{"formula": "NaBeB3O6", "sg": "Pna21, No. 33", "xc": "r2SCAN", "m_e* [m0]": 0.61}
{"formula": "Tl3SrNi2F9", "sg": "P-3m1, No. 164", "xc": "r²SCAN+U", "m_e* [m0]": 0.57}
{"formula": "Cs2AgAl3F12", "sg": "R-3m", "xc": "r2SCAN", "m_e* [m0]": 0.66}
{"formula": "RbYNiS3", "sg": "P21/m", "xc": "r²SCAN+rVV10", "m_e* [m0]": 1.40}